Relaxed structures from a DFT study of N on O's site near the interface of amorphous HfO2 on amorphous InGaZn4O7

They can include metastable forms and reference structures, such as a clean host or a free molecule. Learned potentials proposed many of the starting structures, and made any amorphous part.

A periodic cell (Ga11Hf40In11NO156Zn44, charge +1), relaxed in r2SCAN:
263
Lattice="11 0 0 0 11 0 0 0 26.5684" pbc="T T T"
O 4.363 8.545 0.153
O 10.972 7.036 0.562
O 2.948 6.392 0.655
In 1.485 2.394 0.881
O 6.765 8.879 0.922
O 9.722 9.398 0.944
Zn 7.352 7.03 1.091
Zn 0.165 10.691 1.086
O 6.204 5.48 1.324
Zn 5.902 1.672 1.415
O 1.301 4.367 1.47
Zn 2.826 8.265 1.454
O 1.821 9.841 1.635
In 7.975 10.412 1.596
O 5.129 10.87 1.567
Zn 4.443 5.941 1.942
O 10.884 1.446 2.074
Zn 10.289 7.875 2.218
Zn 3.314 10.919 2.261
O 7.777 1.296 2.384
O 2.625 1.727 2.507
O 5.428 3.164 2.521
Zn 5.513 9.039 2.496
O 8.913 3.916 2.655
Zn 6.953 4.261 2.665
Ga 9.311 2.147 2.841
O 8.503 7.129 2.758
O 4.213 7.711 2.877
Zn 1.53 5.044 3.215
O 3.498 5.297 3.562
O 0.172 6.391 3.626
O 6.985 9.811 3.616
In 3.769 3.103 3.681
Zn 0.982 1.664 3.797
In 9.171 5.523 3.97
O 10.272 8.99 4.065
Zn 8.222 8.493 4.246
O 3.946 10.571 4.177
O 1.754 3.368 4.433
Zn 5.801 0.095 4.503
O 9.973 1.657 4.572
O 7.182 4.937 4.569
Ga 3.608 6.933 4.586
O 2.185 8.262 4.607
Ga 0.429 7.75 4.887
O 5.145 2.057 4.972
Zn 10.211 10.671 5.08
O 1.233 0.217 5.297
Ga 2.666 9.928 5.258
Zn 6.438 3.409 5.425
O 10.112 4.757 5.732
O 4.998 7.404 5.714
O 8.278 7.299 5.815
Zn 1.14 4.462 5.914
Zn 6.522 6.204 6.002
Zn 9.615 2.888 6.061
O 2.455 5.893 6.091
O 8.667 10.455 6.186
O 5.907 10.945 6.596
Zn 4.606 1.498 6.688
O 7.79 2.508 6.765
O 5.437 4.546 6.777
N 0.242 7.564 6.783
Ga 1.226 1.222 6.883
Zn 5.128 8.98 6.877
Ga 7.629 0.659 7.005
O 0.422 2.846 7.028
O 3.108 9.411 7.017
O 10.672 8.907 7.102
In 9.591 6.183 7.231
Zn 8.373 8.795 7.168
Zn 3.769 5.222 7.379
Zn 2.127 7.501 7.463
O 2.949 1.199 7.556
O 7.687 5.548 7.923
O 6.504 8.505 8.141
O 0.727 0.071 8.239
O 5.273 2.203 8.436
In 6.623 3.793 8.417
Ga 2.65 10.46 8.646
O 3.529 6.796 8.656
Zn 0.659 3.808 8.82
O 2.609 4.163 8.821
O 7.806 0.374 8.866
O 10.554 5.363 8.883
Zn 5.787 0.483 9.031
O 8.878 8.198 9.031
Zn 3.383 2.418 9.205
In 10.84 8.987 9.241
O 4.379 10.246 9.434
In 6.851 6.696 9.451
O 1.969 8.926 9.57
Zn 4.212 8.294 9.729
Ga 0.564 0.854 9.94
O 5.447 5.084 9.927
In 7.413 9.511 9.985
O 10.95 2.521 10.051
O 2.384 0.734 10.239
O 7.435 3.346 10.431
In 3.385 5.444 10.367
Ga 10.11 6.079 10.492
Zn 7.973 1.512 10.601
O 10.503 10.559 10.597
O 5.959 8.094 10.748
O 0.026 7.576 10.868
O 6.377 0.4 11.033
O 4.075 2.575 11.044
O 8.294 6.254 10.993
Zn 5.675 3.627 11.339
In 4.192 0.41 11.403
O 3.615 7.301 11.532
Zn 1.785 7.978 11.469
Zn 8.4 4.453 11.755
O 10.439 4.756 11.784
Zn 10.706 2.828 11.941
O 8.115 9.409 11.937
O 2.377 4.769 12.135
Zn 9.574 10.639 12.223
O 9.08 1.628 12.25
Zn 2.692 2.701 12.456
Ga 5.059 8.004 12.543
Zn 8.171 7.558 12.566
O 4.795 9.827 12.632
Zn 6.66 10.63 12.913
Zn 0.689 5.617 13.055
O 0.955 2.014 13.176
O 5.227 4.092 13.173
O 3.814 1.122 13.37
O 6.409 7.061 13.409
O 1.426 7.48 13.379
O 8.228 4.131 13.639
Zn 3.571 5.049 13.695
O 6.615 1.571 13.806
Ga 8.305 2.281 13.874
O 9.44 6.814 13.851
O 10.231 10.082 13.921
Zn 0.797 0.274 14.133
Zn 6.502 5.137 14.09
Zn 10.733 8.203 14.19
O 3.027 3.26 14.48
O 7.147 9.609 14.489
Zn 4.053 10.387 14.511
O 4.473 8.303 14.644
Hf 4.922 2.28 14.686
O 0.04 4.535 14.66
O 2.102 9.999 14.879
O 9.331 1.543 15.198
Hf 1.22 2.993 15.184
Hf 2.493 7.885 15.192
Hf 9.294 5.403 15.342
O 3.036 5.925 15.318
Hf 6.502 7.927 15.537
Hf 8.786 10.306 15.503
O 7.276 5.995 15.662
O 0.952 1.193 15.924
O 0.598 7.731 15.949
O 4.793 0.738 16.002
O 5.223 3.895 15.952
O 8.511 8.375 16.224
O 8.274 3.851 16.252
O 10.436 9.973 16.605
O 7.612 0.455 16.664
O 1.957 3.591 16.953
O 5.225 6.526 16.988
O 2.896 8.812 17.026
Hf 1.434 10.401 16.999
Hf 3.522 4.927 17.074
O 5.862 9.092 17.058
Hf 8.813 2.135 17.211
O 9.791 6.032 17.171
Hf 6.642 4.705 17.391
Hf 10.25 8.005 17.485
Hf 5.83 0.094 17.698
O 10.272 3.52 18.08
O 2.054 0.786 18.241
Hf 4.403 7.964 18.168
O 10.125 0.994 18.339
O 7.244 2.82 18.287
O 2.965 6.307 18.421
O 4.874 4.255 18.47
Hf 0.924 2.366 18.584
O 0.625 9.258 18.579
O 7.643 5.842 18.753
O 4.589 9.936 18.921
O 8.893 8.643 18.971
O 7.357 0.187 19.116
O 5.083 1.515 19.228
Hf 9.54 5.148 19.214
O 0.208 6.755 19.287
O 2.216 3.791 19.447
Hf 9.248 10.626 19.621
O 5.579 7.467 19.811
Hf 4.146 3.252 20.086
Hf 1.751 5.658 20.191
Hf 7.13 1.984 20.322
Hf 7.634 7.702 20.282
O 8.594 3.621 20.364
O 0.527 1.995 20.542
Hf 1.055 8.81 20.45
Hf 4.313 10.98 20.578
O 2.354 10.34 20.654
O 10.853 4.677 20.8
O 2.642 7.56 20.782
O 8.887 1.12 20.886
O 8.901 6.39 20.963
O 10.792 10.325 21.038
O 5.854 3.414 21.128
O 3.304 1.692 21.181
O 3.581 5.038 21.243
O 8.273 9.505 21.309
O 6.092 0.536 21.489
Hf 9.913 2.741 21.61
Hf 4.662 7.3 21.674
Hf 1.536 0.781 21.87
O 4.685 9.405 21.857
O 10.915 7.905 22.056
O 6.672 7.935 22.163
O 1.362 5.838 22.357
Hf 10.133 5.885 22.525
O 7.834 2.518 22.703
O 5.731 5.843 22.683
Hf 6.544 10 22.713
O 1.679 3.124 22.938
Hf 9.875 9.812 22.886
O 10.787 1.11 22.986
Hf 6.494 4.02 23.013
O 1.465 9.668 23.004
Hf 2.896 4.567 23.154
O 10.261 3.904 23.253
O 3.574 7.277 23.389
Hf 1.539 7.64 23.434
O 8.234 5.426 23.47
O 8.248 10.821 23.59
O 4.579 3.413 23.651
O 2.385 0.891 23.777
O 8.845 8.173 23.772
Hf 7.075 7.036 24.1
O 5.685 0.537 24.269
Hf 0.459 2.431 24.531
O 10.961 6.674 24.484
O 6.035 8.846 24.519
Hf 7.717 1.439 24.682
O 10.701 9.658 24.809
Hf 4.025 1.806 24.874
Zn 9.076 4.098 24.942
O 2.45 5.606 24.85
O 7.135 3.51 25.008
Hf 1.785 10.369 24.989
O 9.494 2.033 25.164
O 5.584 6.059 25.283
O 2.113 8.362 25.269
Hf 3.892 7.098 25.474
O 2.332 2.857 25.578
Hf 9.855 8.019 25.66
O 10.918 4.069 25.761
O 3.61 10.954 25.801
O 8.188 6.936 25.908
O 0.794 0.809 26.081
Hf 5.509 10.119 26.084
Zn 5.865 4.323 26.296
O 7.224 0.35 26.37
O 5.049 2.532 26.405
Hf 1.092 5.55 26.412

A periodic cell (Ga11Hf40In11NO156Zn44, charge +1), relaxed in r2SCAN:
263
Lattice="11 0 0 0 11 0 0 0 26.5684" pbc="T T T"
O 4.34 8.563 0.17
O 2.938 6.41 0.642
O 0.01 7.089 0.559
In 1.456 2.445 0.892
O 6.724 8.898 0.926
O 9.695 9.424 0.899
Zn 7.318 7.034 1.035
Zn 0.124 10.726 1.053
O 6.126 5.516 1.326
Zn 5.841 1.703 1.441
Zn 2.758 8.279 1.419
O 1.269 4.422 1.508
In 7.952 10.45 1.536
O 1.772 9.861 1.608
O 5.077 10.902 1.552
O 10.854 1.482 2.042
Zn 4.379 5.982 1.983
Zn 10.381 7.891 2.244
O 7.751 1.345 2.309
Zn 3.258 10.934 2.255
O 2.581 1.741 2.517
Zn 5.423 9.063 2.463
O 5.364 3.183 2.555
O 8.874 3.98 2.577
Zn 6.901 4.282 2.637
O 8.559 7.1 2.571
Ga 9.276 2.22 2.75
O 4.088 7.763 2.92
Zn 1.414 5.12 3.269
O 3.41 5.33 3.581
O 6.924 9.89 3.562
In 3.696 3.14 3.701
Zn 0.946 1.673 3.801
O 0.092 6.468 3.79
Zn 8.175 8.526 3.893
In 9.121 5.534 3.968
O 10.218 9.101 3.957
O 3.878 10.491 4.154
O 1.684 3.386 4.426
Zn 5.711 0.104 4.481
O 9.904 1.716 4.491
O 7.126 4.818 4.553
Ga 3.488 6.942 4.625
Zn 10.067 10.787 4.843
O 1.977 8.197 4.852
O 5.036 2.002 4.975
O 8.139 7.124 5.247
Ga 0.091 7.839 5.194
O 1.178 0.178 5.297
Ga 2.607 9.883 5.268
Zn 6.383 3.304 5.402
O 4.938 7.373 5.73
O 10.097 4.695 5.759
Zn 1.095 4.418 5.944
Zn 6.405 6.086 5.95
Zn 9.587 2.848 6.065
N 9.291 7.572 6.071
O 2.437 5.821 6.157
O 8.981 10.581 6.409
O 6.011 10.925 6.542
Zn 4.607 1.411 6.72
O 7.761 2.504 6.777
O 5.385 4.464 6.76
Ga 1.163 1.069 6.929
Zn 5.244 8.967 6.869
Ga 7.692 0.654 7.042
O 0.377 2.704 7.046
O 3.235 9.435 7.02
O 0.488 7.811 7.239
Zn 8.504 8.886 7.262
Zn 3.736 5.119 7.429
In 9.658 6.032 7.375
Zn 2.37 7.501 7.376
O 2.914 1.16 7.556
O 7.602 5.591 7.853
O 6.68 8.489 8.099
O 0.772 10.833 8.283
O 5.255 2.198 8.431
In 6.617 3.786 8.397
O 3.651 6.763 8.673
Ga 2.814 10.462 8.651
Zn 0.656 3.581 8.844
O 7.855 0.404 8.916
O 2.56 4.131 8.87
O 10.406 5.032 8.933
Zn 5.885 0.571 9.13
O 9.111 8.432 9.082
Zn 3.392 2.41 9.234
In 0.146 8.789 9.162
In 6.792 6.666 9.445
O 4.54 10.265 9.42
O 2.244 8.979 9.742
Zn 4.211 8.302 9.81
O 5.435 5.054 9.936
Ga 0.661 0.634 10.029
In 7.491 9.502 9.99
O 10.929 2.269 10.059
O 2.492 0.757 10.2
O 7.457 3.366 10.419
In 3.346 5.46 10.388
Ga 10.188 5.948 10.497
Zn 8.036 1.549 10.628
O 0.443 7.204 10.588
O 6.003 8.101 10.736
O 8.373 6.281 10.929
O 10.939 10.222 10.862
O 6.442 0.441 11.098
O 4.117 2.572 11.069
In 4.255 0.409 11.419
Zn 5.696 3.639 11.352
O 3.678 7.231 11.633
Zn 1.865 8.074 11.561
Zn 8.395 4.475 11.759
O 10.438 4.658 11.814
Zn 10.741 2.747 11.928
O 8.158 9.403 11.953
O 2.366 4.739 12.15
Zn 9.651 10.587 12.188
O 9.121 1.565 12.273
Zn 2.729 2.691 12.47
Zn 8.21 7.545 12.553
Ga 5.102 7.991 12.585
O 4.84 9.816 12.633
Zn 6.71 10.632 12.932
Zn 0.699 5.602 13.053
O 0.998 1.986 13.179
O 5.246 4.099 13.184
O 3.851 1.111 13.383
O 6.473 7.058 13.413
O 1.411 7.498 13.379
O 8.239 4.122 13.635
Zn 3.585 5.054 13.68
O 6.647 1.579 13.838
O 9.495 6.785 13.816
Ga 8.34 2.273 13.883
O 10.236 10.079 13.951
Zn 0.822 0.249 14.122
Zn 6.518 5.13 14.112
Zn 10.732 8.208 14.235
O 3.052 3.257 14.489
O 7.167 9.617 14.51
Zn 4.085 10.384 14.513
O 4.509 8.291 14.642
Hf 4.948 2.282 14.698
O 0.06 4.521 14.67
O 2.133 9.989 14.868
O 9.364 1.553 15.217
Hf 1.241 2.974 15.179
Hf 2.514 7.887 15.19
Hf 9.316 5.394 15.344
O 3.05 5.926 15.307
Hf 8.812 10.309 15.522
Hf 6.533 7.929 15.553
O 7.302 5.998 15.668
O 0.981 1.173 15.918
O 4.808 0.74 16.013
O 5.243 3.903 15.957
O 0.627 7.731 15.963
O 8.547 8.365 16.215
O 8.287 3.853 16.251
O 10.457 9.97 16.636
O 7.63 0.464 16.674
O 1.97 3.583 16.951
O 5.242 6.534 16.986
O 2.927 8.818 17.011
Hf 1.459 10.4 17.003
Hf 3.53 4.926 17.063
O 5.893 9.092 17.076
Hf 8.823 2.143 17.22
O 9.807 6.03 17.165
Hf 6.653 4.716 17.396
Hf 10.282 7.997 17.507
Hf 5.843 0.098 17.703
O 10.28 3.527 18.09
O 2.062 0.789 18.248
Hf 4.415 7.966 18.17
O 10.138 1.003 18.345
O 7.256 2.84 18.295
O 2.969 6.311 18.403
O 4.88 4.27 18.468
Hf 0.933 2.373 18.586
O 0.677 9.239 18.586
O 7.655 5.862 18.75
O 4.591 9.946 18.919
O 8.91 8.659 18.97
O 7.362 0.208 19.123
O 5.088 1.532 19.226
Hf 9.548 5.158 19.216
O 0.198 6.746 19.271
O 2.218 3.806 19.445
Hf 9.249 10.644 19.626
O 5.588 7.476 19.81
Hf 4.148 3.272 20.085
Hf 1.755 5.675 20.181
Hf 7.134 2.006 20.33
Hf 7.642 7.72 20.279
O 8.595 3.643 20.375
O 0.534 2.017 20.545
Hf 1.077 8.845 20.47
Hf 4.317 0.005 20.57
O 2.658 7.579 20.749
O 2.361 10.373 20.656
O 10.857 4.691 20.808
O 8.892 1.143 20.889
O 8.907 6.411 20.963
O 10.796 10.351 21.038
O 5.854 3.436 21.129
O 3.31 1.715 21.186
O 3.58 5.058 21.235
O 8.276 9.524 21.303
O 6.093 0.554 21.487
Hf 9.92 2.762 21.614
Hf 4.659 7.326 21.669
Hf 1.54 0.808 21.874
O 4.681 9.427 21.85
O 10.914 7.933 22.063
O 6.672 7.962 22.156
O 1.362 5.872 22.349
Hf 10.134 5.903 22.525
O 7.822 2.537 22.701
O 5.726 5.868 22.673
Hf 6.531 10.023 22.715
O 1.677 3.161 22.946
Hf 9.862 9.835 22.878
O 10.786 1.136 22.986
Hf 6.49 4.048 23.013
O 1.492 9.689 22.995
Hf 2.896 4.604 23.15
O 10.255 3.926 23.261
O 3.561 7.29 23.379
O 8.226 5.447 23.458
Hf 1.526 7.663 23.45
O 8.238 10.847 23.58
O 4.573 3.445 23.657
O 2.367 0.934 23.785
O 8.831 8.209 23.773
Hf 7.071 7.058 24.084
O 5.662 0.561 24.253
Hf 0.457 2.453 24.535
O 10.949 6.691 24.491
O 6.001 8.858 24.515
Hf 7.705 1.468 24.669
O 2.44 5.636 24.848
O 10.709 9.664 24.788
Hf 4.014 1.838 24.875
Zn 9.069 4.12 24.95
O 7.127 3.539 25.008
Hf 1.776 10.396 24.984
O 9.481 2.053 25.16
O 5.58 6.081 25.271
O 2.119 8.392 25.271
Hf 3.891 7.123 25.468
O 2.326 2.891 25.599
Hf 9.842 8.048 25.671
O 10.911 4.081 25.777
O 3.595 10.979 25.793
O 8.185 6.942 25.879
O 0.783 0.84 26.067
Hf 5.481 10.14 26.074
O 7.202 0.345 26.326
Zn 5.84 4.352 26.289
O 5.045 2.554 26.406
Hf 1.088 5.571 26.417

A periodic cell (Ga11Hf40In11NO156Zn44, charge -1), relaxed in r2SCAN:
263
Lattice="11 0 0 0 11 0 0 0 26.5684" pbc="T T T"
O 4.388 8.603 0.128
O 10.951 7.1 0.54
O 2.954 6.456 0.654
In 1.472 2.493 0.851
O 6.773 8.949 0.909
O 9.719 9.475 0.862
Zn 7.353 7.09 1.108
Zn 0.151 10.767 1.055
O 6.188 5.528 1.301
Zn 5.911 1.769 1.423
O 1.883 9.954 1.393
O 1.28 4.457 1.466
Zn 2.877 8.346 1.485
O 5.176 10.958 1.515
In 7.994 10.484 1.588
O 10.863 1.547 2.019
Zn 4.445 6.003 1.967
Zn 3.33 0.033 2.146
Zn 10.209 7.907 2.199
O 7.809 1.42 2.297
O 2.634 1.83 2.463
Zn 5.544 9.113 2.518
O 5.407 3.215 2.566
O 8.91 4.104 2.654
Zn 6.933 4.341 2.683
Ga 9.305 2.341 2.773
O 8.438 7.238 2.755
O 4.248 7.773 2.87
Zn 1.467 5.173 3.21
O 3.46 5.384 3.563
O 0.122 6.518 3.621
O 7.046 9.942 3.576
Zn 0.989 1.812 3.718
In 3.737 3.199 3.721
O 10.261 9.16 3.892
O 3.985 10.573 4.003
In 9.06 5.696 4.103
Zn 5.782 0.224 4.384
O 1.715 3.502 4.408
Zn 8.226 8.662 4.419
O 9.961 1.854 4.505
O 2.195 8.342 4.494
O 7.097 4.867 4.594
Ga 3.576 6.984 4.639
Zn 10.149 10.91 4.718
Ga 0.405 7.93 4.836
O 5.028 2.065 5.031
O 1.28 0.292 5.093
Ga 2.73 9.992 5.158
Zn 6.368 3.368 5.471
O 8.26 7.177 5.634
O 5.049 7.388 5.684
O 10.068 4.922 5.822
Zn 1.065 4.675 5.885
Zn 9.574 3.051 6.087
O 2.466 6.023 6.141
Zn 6.542 6.161 6.056
O 8.904 10.431 6.121
O 6.011 10.857 6.381
Ga 1.194 1.332 6.652
O 7.775 2.436 6.729
N 0.148 7.915 6.661
Zn 5.345 8.989 6.718
Zn 4.681 1.311 6.772
Ga 7.69 0.519 6.943
O 0.472 2.981 6.922
O 5.391 4.539 6.87
O 3.289 9.522 6.889
In 9.543 6.593 7.285
Zn 10.226 9.519 7.307
O 2.867 1.16 7.42
Zn 3.731 5.327 7.448
Zn 1.881 7.686 7.603
O 0.167 0.26 7.749
O 7.688 5.547 7.965
O 6.326 8.367 8.327
In 6.626 3.688 8.4
O 5.249 2.069 8.493
Ga 2.674 10.49 8.483
Zn 0.653 3.887 8.709
O 7.69 0.317 8.76
O 10.674 5.54 8.763
O 3.454 6.921 8.789
O 9.352 8.45 8.813
O 2.618 4.176 8.868
O 1.579 9.11 9.038
Zn 3.335 2.395 9.202
Zn 4.605 8.383 9.405
Ga 0.264 0.939 9.465
Zn 5.752 0.604 9.63
In 6.77 6.511 9.559
O 4.228 10.297 9.595
O 10.677 2.611 9.816
In 7.682 9.392 9.814
O 2.069 0.838 9.861
O 5.362 4.955 10.012
In 10.897 8.967 10.292
Zn 8.293 1.388 10.428
O 7.38 3.155 10.405
In 3.298 5.548 10.417
O 10.109 10.929 10.423
Ga 10.266 5.934 10.472
O 6.043 8.031 10.823
O 8.418 6.154 10.897
O 4.096 2.147 11.042
O 6.903 0.041 11.11
O 0.488 7.151 11.115
Zn 5.581 3.416 11.341
In 3.337 0.013 11.524
O 8.905 8.925 11.543
Zn 8.406 4.3 11.646
O 10.406 4.578 11.743
Zn 10.77 2.659 11.772
O 1.596 9.862 11.987
O 2.292 4.637 12.06
O 3.697 6.945 12.057
Zn 2.048 8.008 12.148
O 9.082 1.643 12.31
Zn 9.417 10.67 12.27
Zn 2.746 2.705 12.38
Ga 5.171 7.977 12.522
Zn 8.294 7.416 12.55
O 4.718 9.764 12.596
Zn 6.383 10.812 12.95
O 1.022 1.872 12.978
Zn 0.566 5.497 13.055
O 5.141 4.051 13.155
O 6.526 7.063 13.413
O 3.719 0.969 13.46
O 8.173 4.143 13.575
Zn 3.477 5.154 13.6
Zn 1.058 10.902 13.696
O 6.542 1.647 13.799
O 1.397 7.162 13.773
Ga 8.269 2.31 13.876
O 9.543 6.701 13.887
O 10.21 10.012 13.901
Zn 6.469 5.121 13.981
Zn 10.747 8.158 14.317
O 7.149 9.62 14.302
O 2.952 3.243 14.386
O 10.938 4.313 14.639
Zn 4.08 10.289 14.599
Hf 4.802 2.264 14.674
O 4.505 8.246 14.754
O 2.186 9.767 14.915
Hf 1.136 2.73 14.982
O 9.314 1.563 15.194
Hf 9.276 5.288 15.336
O 3.107 5.787 15.427
Hf 2.575 7.748 15.422
Hf 8.738 10.353 15.38
Hf 6.495 7.877 15.523
O 0.973 0.897 15.612
O 7.256 5.927 15.609
O 4.762 0.722 16.025
O 5.108 3.8 16.03
O 8.463 8.373 16.116
O 8.195 3.79 16.239
O 0.634 7.977 16.153
O 7.529 0.494 16.547
O 10.235 10.033 16.643
O 1.846 3.34 16.811
Hf 1.3 10.301 16.868
O 5.367 6.58 17.021
O 5.872 9.121 17.02
Hf 3.394 4.664 17.11
O 9.809 6.048 17.122
Hf 8.732 2.093 17.229
O 2.884 8.785 17.211
Hf 6.598 4.737 17.376
Hf 10.088 8.053 17.463
Hf 5.84 0.091 17.669
O 1.946 0.712 18.09
O 10.255 3.536 18.059
Hf 4.461 7.939 18.195
O 10.151 1.054 18.306
O 7.238 2.876 18.334
O 2.967 6.236 18.322
Hf 0.909 2.32 18.516
O 4.883 4.276 18.498
O 7.68 5.828 18.745
O 0.322 9.4 18.653
O 8.741 8.671 18.919
O 7.49 0.294 19.01
O 4.723 9.892 18.974
O 5.083 1.498 19.211
O 2.308 3.802 19.235
Hf 9.566 5.124 19.185
O 0.275 6.84 19.317
Hf 9.357 10.611 19.567
O 5.623 7.423 19.833
Hf 4.182 3.234 20.086
Hf 1.834 5.673 20.091
Hf 7.205 1.992 20.321
Hf 7.652 7.688 20.296
O 8.649 3.64 20.376
Hf 1.062 8.774 20.378
O 0.629 1.995 20.518
O 2.743 7.572 20.625
O 2.387 10.314 20.572
Hf 4.348 10.973 20.567
O 10.942 4.671 20.733
O 8.98 1.123 20.849
O 8.974 6.405 20.939
O 5.891 3.418 21.108
O 10.871 10.344 21.059
O 3.329 1.672 21.194
O 3.573 5.005 21.194
O 8.343 9.515 21.286
O 6.158 0.517 21.431
Hf 10.012 2.742 21.566
Hf 4.682 7.369 21.673
Hf 1.577 0.717 21.852
O 4.701 9.44 21.895
O 10.951 7.982 22.057
O 6.701 7.98 22.159
O 1.399 5.93 22.311
Hf 10.209 5.895 22.478
O 5.743 5.876 22.637
O 7.846 2.53 22.662
Hf 6.589 10.034 22.717
O 10.831 1.15 22.947
Hf 9.882 9.86 22.853
O 1.728 3.238 22.953
Hf 6.537 4.061 22.975
O 1.631 9.718 23.018
Hf 2.947 4.668 23.141
O 10.295 3.939 23.199
O 8.269 5.479 23.438
O 3.564 7.271 23.365
Hf 1.536 7.705 23.458
O 4.619 3.473 23.628
O 8.28 10.883 23.558
O 2.351 0.981 23.798
O 8.832 8.258 23.778
Hf 7.101 7.07 24.096
O 5.725 0.586 24.224
Hf 0.535 2.455 24.493
O 10.951 6.714 24.464
O 6.06 8.884 24.502
Hf 7.748 1.497 24.659
O 10.772 9.666 24.742
Hf 4.06 1.872 24.851
Zn 9.135 4.135 24.897
O 2.451 5.658 24.855
O 7.18 3.57 24.971
Hf 1.84 10.415 25.031
O 9.537 2.087 25.104
O 5.591 6.101 25.248
O 2.136 8.39 25.283
Hf 3.899 7.144 25.481
O 2.397 2.902 25.589
Hf 9.846 8.088 25.648
O 10.979 4.099 25.728
O 3.669 0.017 25.762
O 8.185 6.985 25.902
O 0.805 0.875 26.048
Hf 5.561 10.166 26.07
O 7.292 0.369 26.313
Zn 5.907 4.386 26.268
O 5.117 2.583 26.369
Hf 1.093 5.627 26.408
